When HfCl4 adsorbed on Si(100)-(2×1), with one NH2 and one H on each dimer, and every NH2 on the same side of the row (1.18 nm² cell) is calculated with r²SCAN+rVV10, the difference in cell dipole moment, after minus before adsorption (positive if its positive end points outward) is -0.93 e Å, the zero-point energy correction to the adsorption energy is 0.11 eV and the entropy change upon adsorption within the harmonic approximation, T = 250 °C, p = 1 bar is -201 J/(mol K).